Computed values

We ran r2SCAN on Ba1 Fe1 Ga2 Zn1 in P4/mmm, no. 123 and found that its Ba 5d projected DOS at the Fermi level (states/eV per Ba atom) is 0.29, its Fe 3d projected DOS at the Fermi level (states/eV per Fe atom) is 0.14, its Zn 3d projected DOS at the Fermi level (states/eV per Zn atom) is 0.005, its Ga 4s projected DOS at the Fermi level (states/eV per Ga atom) is 0.003 and its Ga 4p projected DOS at the Fermi level (states/eV per Ga atom) is 0.089.

We ran r2SCAN on Cu2 In1 La2 in Pbam, no. 55 and found that its La 5d projected DOS at the Fermi level (states/eV per La atom) is 1.09, its La 4f projected DOS at the Fermi level (states/eV per La atom) is 0.13, its Cu 3d projected DOS at the Fermi level (states/eV per Cu atom) is 0.076, its In 5s projected DOS at the Fermi level (states/eV per In atom) is 0.037 and its In 5p projected DOS at the Fermi level (states/eV per In atom) is 0.69.

We ran r2SCAN on Pd4 Ti1 in I4/m, no. 87 and found that its Ti 3d projected DOS at the Fermi level (states/eV per Ti atom) is 2.06 and its Pd 4d projected DOS at the Fermi level (states/eV per Pd atom) is 0.47.

We ran r2SCAN on Al9 Co2 Sr1 in I41/amd, no. 141 and found that its Sr 4d projected DOS at the Fermi level (states/eV per Sr atom) is 0.48, its Co 3d projected DOS at the Fermi level (states/eV per Co atom) is 0.81 and its Al 3p projected DOS at the Fermi level (states/eV per Al atom) is 0.25.

We ran r2SCAN on Co4 Cu1 La1 in P-6m2, no. 187 and found that its La 5d projected DOS at the Fermi level (states/eV per La atom) is 0.55, its La 4f projected DOS at the Fermi level (states/eV per La atom) is 0.071, its Co 3d projected DOS at the Fermi level (states/eV per Co atom) is 0.75 and its Cu 3d projected DOS at the Fermi level (states/eV per Cu atom) is 0.096.

We ran r2SCAN on Fe1 Ga2 Sc1 in Pnma, no. 62 and found that its Sc 3d projected DOS at the Fermi level (states/eV per Sc atom) is 0.54, its Fe 3d projected DOS at the Fermi level (states/eV per Fe atom) is 0.64, its Ga 4s projected DOS at the Fermi level (states/eV per Ga atom) is 0.015 and its Ga 4p projected DOS at the Fermi level (states/eV per Ga atom) is 0.19.

When As4 Ca1 Hf1 Y2 in P2/m, no. 10 is calculated with r2SCAN, the Ca 3d projected DOS at the Fermi level (states/eV per Ca atom) is 0.047, the Y 4d projected DOS at the Fermi level (states/eV per Y atom) is 0.12, the Hf 5d projected DOS at the Fermi level (states/eV per Hf atom) is 0.20, the As 4s projected DOS at the Fermi level (states/eV per As atom) is 0.001 and the As 4p projected DOS at the Fermi level (states/eV per As atom) is 0.10.

When Ir7 Ni3 in C2/m, no. 12 is calculated with r2SCAN, the Ni 3d projected DOS at the Fermi level (states/eV per Ni atom) is 0.83 and the Ir 5d projected DOS at the Fermi level (states/eV per Ir atom) is 0.92.

We ran r2SCAN on Co1 La4 Ni2 in C2/m, no. 12 and found that its La 5d projected DOS at the Fermi level (states/eV per La atom) is 0.69, its La 4f projected DOS at the Fermi level (states/eV per La atom) is 0.071, its Co 3d projected DOS at the Fermi level (states/eV per Co atom) is 0.49 and its Ni 3d projected DOS at the Fermi level (states/eV per Ni atom) is 0.19.

We ran r2SCAN on Al4 Ni1 Pt1 Rh2 in R-3m, no. 166 and found that its Ni 3d projected DOS at the Fermi level (states/eV per Ni atom) is 1.24, its Rh 4d projected DOS at the Fermi level (states/eV per Rh atom) is 0.78, its Pt 5d projected DOS at the Fermi level (states/eV per Pt atom) is 0.30 and its Al 3p projected DOS at the Fermi level (states/eV per Al atom) is 0.28.

When Nb5 Ta6 W1 in Immm, no. 71 is calculated with r2SCAN, the Ta 5d projected DOS at the Fermi level (states/eV per Ta atom) is 0.99, the Nb 4d projected DOS at the Fermi level (states/eV per Nb atom) is 1.17 and the W 5d projected DOS at the Fermi level (states/eV per W atom) is 0.78.

We ran r2SCAN+rVV10 on Ge1 La2 S1 in I41/amd, no. 141 and found that its La 5d projected DOS at the Fermi level (states/eV per La atom) is 0.17, its La 4f projected DOS at the Fermi level (states/eV per La atom) is 0.042, its Ge 4s projected DOS at the Fermi level (states/eV per Ge atom) is 0.001, its Ge 4p projected DOS at the Fermi level (states/eV per Ge atom) is 0.36 and its S 3p projected DOS at the Fermi level (states/eV per S atom) is 0.024.

When Mn4InSnC2 in P-6m2 is calculated with r2SCAN, the Mn 3d projected DOS at the Fermi level (states/eV per Mn atom) is 0.54, the In 5s projected DOS at the Fermi level (states/eV per In atom) is 0.023, the In 5p projected DOS at the Fermi level (states/eV per In atom) is 0.16, the Sn 5s projected DOS at the Fermi level (states/eV per Sn atom) is 0.10, the Sn 5p projected DOS at the Fermi level (states/eV per Sn atom) is 0.26 and the C 2p projected DOS at the Fermi level (states/eV per C atom) is 0.075.

When Ba1 Mg4 Sc1 in F-43m, no. 216 is calculated with r2SCAN, the Ba 5d projected DOS at the Fermi level (states/eV per Ba atom) is 0.75 and the Sc 3d projected DOS at the Fermi level (states/eV per Sc atom) is 1.73.

When YIrSi3 in I4mm is calculated with r2SCAN, the Y 4d projected DOS at the Fermi level (states/eV per Y atom) is 0.23, the Ir 5d projected DOS at the Fermi level (states/eV per Ir atom) is 0.22 and the Si 3p projected DOS at the Fermi level (states/eV per Si atom) is 0.18.

We ran r2SCAN on Al1 Pd2 Sn1 Sr1 in P4/nmm, no. 129 and found that its Sr 4d projected DOS at the Fermi level (states/eV per Sr atom) is 0.57, its Pd 4d projected DOS at the Fermi level (states/eV per Pd atom) is 0.27, its Al 3p projected DOS at the Fermi level (states/eV per Al atom) is 0.78, its Sn 5s projected DOS at the Fermi level (states/eV per Sn atom) is 0.062 and its Sn 5p projected DOS at the Fermi level (states/eV per Sn atom) is 0.63.